CeNi5Sn (P63/mmc) | DFT (r2SCAN) | per-atom electron population of the occupied Ce(5d) states 2.8 | normalized first moment of the occupied Ce 5d projected density of states about E$_{F}$ -3.04 eV | per-atom electron population of the occupied Ce(4f) states 1.1 | normalized first moment of the occupied Ce 4f projected density of states about E$_{F}$ -0.95 eV | per-atom electron population of the occupied Ni(3d) states 8.8 | normalized first moment of the occupied Ni 3d projected density of states about E$_{F}$ -1.87 eV
ScMn$_{6}$In$_{6}$ (Immm) | DFT (r2SCAN) | per-atom electron population of the occupied Sc(3d) states 1.9 | normalized first moment of the occupied Sc 3d projected density of states about E$_{F}$ -1.47 eV | per-atom electron population of the occupied Mn(3d) states 5.6 | normalized first moment of the occupied Mn 3d projected density of states about E$_{F}$ -3.01 eV | per-atom electron population of the occupied In(5s) states 1.3 | normalized first moment of the occupied In 5s projected density of states about E$_{F}$ -5.84 eV
ZrZnGe (Pnma) | DFT (r2SCAN) | per-atom electron population of the occupied Zr(4d) states 3.4 | normalized first moment of the occupied Zr 4d projected density of states about E$_{F}$ -2.40 eV | per-atom electron population of the occupied Zn(3d) states 9.9 | normalized first moment of the occupied Zn 3d projected density of states about E$_{F}$ -8.16 eV | per-atom electron population of the occupied Ge(4s) states 1.4 | normalized first moment of the occupied Ge 4s projected density of states about E$_{F}$ -9.80 eV
Ag$_{2}$AuAsTe$_{4}$ (P2/m) | r2SCAN+rVV10 | per-atom electron population of the occupied Ag(4d) states 9.8 | normalized first moment of the occupied Ag 4d projected density of states about E$_{F}$ -4.51 eV | per-atom electron population of the occupied Au(5d) states 9.6 | normalized first moment of the occupied Au 5d projected density of states about E$_{F}$ -4.77 eV | per-atom electron population of the occupied As(4s) states 1.9 | normalized first moment of the occupied As 4s projected density of states about E$_{F}$ -10.78 eV
AgAuO$_{2}$ (P2$_{1}$/c) | DFT (r2SCAN) | per-atom electron population of the occupied Ag(4d) states 9.8 | mean energy of the filled silver 4d states measured from the valence band edge -2.66 eV | per-atom electron population of the occupied Au(5d) states 8.8 | mean energy of the filled gold 5d states measured from the valence band edge -4.44 eV | per-atom electron population of the occupied O(2p) states 5.0 | mean energy of the filled oxygen 2p states measured from the valence band edge -4.04 eV
LaMnFeP$_{2}$ (I$\bar{4}$m2) | DFT (r2SCAN) | per-atom electron population of the occupied La(5d) states 2.2 | per-atom electron population of the occupied La(4f) states 0.2 | normalized first moment of the occupied La 4f projected density of states about E$_{F}$ -2.01 eV | per-atom electron population of the occupied Mn(3d) states 5.8 | normalized first moment of the occupied Mn 3d projected density of states about E$_{F}$ -2.69 eV | per-atom electron population of the occupied Fe(3d) states 6.8
kesterite-type Cu$_{2}$ZnSnS$_{4}$ | DFT (r2SCAN) | per-atom electron population of the occupied Sn(5p) states 2.0 | per-atom electron population of the occupied S(3p) states 4.9 | mean energy of the filled sulfur 3p states measured from the valence band edge -4.17 eV
La$_{4}$CoSn$_{8}$ (Pmm2) | DFT (r2SCAN) | per-atom electron population of the occupied Sn(5s) states 1.4 | normalized first moment of the occupied Sn 5s projected density of states about E$_{F}$ -7.00 eV | per-atom electron population of the occupied Sn(5p) states 2.7 | normalized first moment of the occupied Sn 5p projected density of states about E$_{F}$ -2.08 eV
C18H15NO4 (P-1) | r2SCAN+rVV10 | per-atom electron population of the occupied C(2p) states 2.7 | mean energy of the filled carbon 2p states measured from the valence band edge -5.34 eV | per-atom electron population of the occupied H(1s) states 0.7 | mean energy of the filled hydrogen 1s states measured from the valence band edge -6.08 eV | per-atom electron population of the occupied O(2p) states 4.3 | mean energy of the filled oxygen 2p states measured from the valence band edge -4.35 eV
Sc$_{6}$GeS$_{4}$ (Cmcm) | DFT (r2SCAN) | per-atom electron population of the occupied S(3p) states 4.7 | normalized first moment of the occupied S 3p projected density of states about E$_{F}$ -5.60 eV
Cm$_{6}$TeO$_{12}$ (R$\bar{3}$) | DFT (r2SCAN) | per-atom electron population of the occupied Te(5p) states 1.3 | mean energy of the filled tellurium 5p states measured from the valence band edge -6.44 eV | per-atom electron population of the occupied O(2p) states 4.9 | mean energy of the filled oxygen 2p states measured from the valence band edge -3.24 eV
Ca$_{3}$Cu$_{6}$Ga$_{5}$ (Immm) | DFT (r2SCAN) | per-atom electron population of the occupied Cu(3d) states 9.7 | normalized first moment of the occupied Cu 3d projected density of states about E$_{F}$ -3.30 eV | per-atom electron population of the occupied Ga(4s) states 1.4 | normalized first moment of the occupied Ga 4s projected density of states about E$_{F}$ -6.45 eV | per-atom electron population of the occupied Ga(4p) states 2.8 | normalized first moment of the occupied Ga 4p projected density of states about E$_{F}$ -2.64 eV